First-principles data

r2SCAN (on a learned potential's structures, which DFT didn't relax again where its forces were small, with any size correction from that potential's own relaxations) run on Ca2Al2O5 [Ima2] finished: copper interstitial migration energy along the most favorable pathway = 0.443 eV